{"formula": "gaseous Co(acac)(CO)⁻", "case": "doublet, anion of: (acetylacetonato)(carbonyl)cobalt", "xc": "ωB97X-D3(BJ)", "min. Co-O distance (centre to ligand) [Å]": 2.040, "maximum Co–O distance (central atom to ligand) [Å]": 2.166, "centre-to-ligand Co–C distance [Å]": 1.685, "minimum bond angle θ(C–Co–O) [degrees]": 125, "largest ∠C–Co–O [degrees]": 149, "O-Co-O bond angle [degrees]": 86}